DFT results

At the MACE-MPA-0 (machine-learned potential) level, Y2ZrO5 (yttrium zirconium oxide) [Pnma] (uniaxial [001] strain of +3%, laterally clamped) shows a strain energy per atom of 6.747 meV atom⁻¹ and a uniaxial tensile stress (negative in compression) of 4.628 GPa.
According to MACE-MPA-0 (machine-learned potential), L10 FeNi (uniaxial [001] strain of +3%, laterally clamped) has a strain energy per atom of 9.499 meV atom⁻¹ and a uniaxial tensile stress (negative in compression) of 8.652 GPa.